crystal	space group	system	theory	remark	inverse-square step repulsion constant A (A/w² contribution to the step energy per length at separation w) [meV Å]
ruthenium	P6$_3$/mmc	ledge along [-12-10] on the (10-10)-oriented surface, no reconstruction, monolayer-high	r2SCAN+rVV10 on rescaled PBEsol geometries	not checked against measurements; run without spin, though a magnetic state lies lower; not resolved from the numerical error	331